* amorphous Si3N4 surface with 4.3 NH2 nm⁻² and 4.3 NH nm⁻², reaction N-H* + MoO2Cl2 → N-MoO2Cl* + HCl at a full inhibitor layer of butyltrihydroxysilane (bound by Si(nBu)(OH)3 + NH2* → SiC4H11O3* + NH3; 3.4 per nm²), 1.16 nm² cell: optB88-vdW//r²SCAN+rVV10 (remark: not checked against measurements; its edge-sharing tetrahedra may be unusually reactive; one patch of a glass that a learned potential made; other bonds change too; the separated products may be too high; the slab has a lower form) reaction energy between isolated reactants and isolated products 1.54 eV
* MoOCl2(a) → MoCl2(a) + O(a) on the Mo(321) facet: rev-vdW-DF2 (remark: this method puts whole depositions too far uphill) energy change of the surface reaction, each species adsorbed on its own -0.48 eV
* α-cristobalite SiO2(101) with 4.9 single silanols per nm², reaction O-SiHCl2* + H → O-SiCl2* + H2 (hydrogen abstraction by a radical; following O-H* + SiHCl3 → O-SiHCl2* + HCl; the grafted Si is bonded to one O of the surface), 1.63 nm² cell: HSE06-D3(BJ)//r²SCAN+rVV10 with a ωB97M-V cluster correction (remark: not checked against measurements) reaction energy with reactants and products at infinite separation -0.41 eV, reaction energy ΔE_r before product desorption, referenced to the separated reactants -0.49 eV, gaseous product desorption energy 0.08 eV
* H atom transfer from adsorbed CH3CCH to the Al-terminated RuAl(100) surface, leaving CH2CCH*: RPBE//rev-vdW-DF2 (remark: not checked against measurements; the program warned about an electronic state) energy change of the surface reaction, each species adsorbed on its own 0.38 eV
* reaction Co(Me-amd)* → Co(CH3NC(CH3)NCH2)* + H* on Al/Co-terminated CoAl(110), Me-amd: N,N'-dimethylacetamidinate: rev-vdW-DF2 (remark: this method puts whole depositions too far uphill; the program warned about an electronic state) energy change of the surface reaction, each species adsorbed on its own -0.75 eV
* pristine W(110), reaction [CH2O]* + Hf(MeCp)2Me(OMe) → Me* + [CH2O]Hf(MeCp)2(OMe)* (Hf(MeCp)2Me(OMe) = methoxo(methyl)bis(methylcyclopentadienyl)hafnium) at a full inhibitor layer of trimethoxy(propyl)silane (bound by Si(nPr)(OMe)3 → SiC5H13O2* + CH2O* + ½ H2; 2.0 per nm²), 1.48 nm² cell: r²SCAN+rVV10 (remark: not checked against measurements) reaction energy from the separated reactants to the adsorbed products -0.14 eV
* reaction CH3O* → CH3* + O* on Si-terminated ZrSi2(021) (axes c < a < b): r²SCAN+rVV10//rev-vdW-DF2 (remark: not checked against measurements) energy change of the surface reaction, each species adsorbed on its own -1.42 eV
* reaction Ru(acac)2(CO)2* → Ru(CH3C(O)CHC(CH2)O)(acac)(CO)2* + H* on Ru(10-15), acac: acetylacetonate: RPBE//rev-vdW-DF2 (remark: this method puts whole depositions too far uphill) energy change of the surface reaction, each species adsorbed on its own -1.42 eV
* elementary step Mo(NH)Cl4* → MoNCl4* + H* on β-Mo2N(001) (Mo/N termination): optB88-vdW//rev-vdW-DF2 (remark: this method puts whole depositions too far uphill) energy change of the surface reaction, each species adsorbed on its own 0.31 eV
* amorphous Al2O3 with 7.2 OH per nm², reaction O-[C4H12NSi]* + MoF6 → O-MoF5* + [C4H12NSi]F at a full inhibitor layer of bis(dimethylamino)dimethylsilane (bound by SiMe2(NMe2)2 + H* → SiC4H12N* + C2H7N; 1.8 per nm²), less one molecule per cell,, 1.11 nm² cell: HSE06-D3(BJ)//r²SCAN+rVV10 (remark: not checked against measurements; one patch of a glass that a learned potential made; other bonds change too; the slab has a lower form) reaction energy from the separated reactants to the adsorbed products -1.57 eV, reaction energy between isolated reactants and isolated products -0.88 eV
* SiCl3N(CH3)2* dissociation to SiCl2N(CH3)2* + Cl* on Ni-terminated δ-Ni2Si(100) (cell axes ordered b < a < c): r²SCAN+rVV10//rev-vdW-DF2 (remark: not checked against measurements) energy change of the surface reaction, each species adsorbed on its own -1.03 eV
* elementary step SiF2CH3* → SiFCH3* + F* on the Si-terminated (011) surface of PtSi (axes b < a < c): RPBE//rev-vdW-DF2 (remark: not checked against measurements) energy change of the surface reaction, each species adsorbed on its own -0.11 eV
* pristine Cu(100), reaction SiMe3(NMe2) → SiMe3* + NMe2* (SiMe3(NMe2) = (dimethylamino)trimethylsilane), 1.01 nm² cell: RPBE//r²SCAN+rVV10 (remark: not checked against measurements) reaction energy from the separated reactants to the adsorbed products 1.38 eV
* amorphous WO3 with 4.1 OH/nm² (model of the native oxide on W), reaction RuCp2 → C10H9Ru* + H* (by C-H scission; RuCp2 = bis(cyclopentadienyl)ruthenium), 1.46 nm² cell: rev-vdW-DF2//r²SCAN+rVV10 (remark: not checked against measurements; one patch of a glass that a learned potential made) reaction energy from the separated reactants to the adsorbed products 0.38 eV
* organosilicate glass (SiCOH) with one methyl group to three Si (modelled as Si30C10O55H30), reaction Si-CH3 + H2O → Si-OH + CH4 of one molecule with one Si-CH3 bond, mean over 3 typical bonds: r²SCAN+rVV10 (remark: this method missed its lab check on reaction energies; the glass is a bond-switching model) reaction energy E_rxn (w.r.t. the isolated molecule and bare glass, by-product outgassed, negative if downhill) -1.14 eV
* the reaction CH3CH* → CH3* + CH* on Co(0001): optB88-vdW//rev-vdW-DF2 (remark: not checked against measurements) energy change of the surface reaction, each species adsorbed on its own -0.11 eV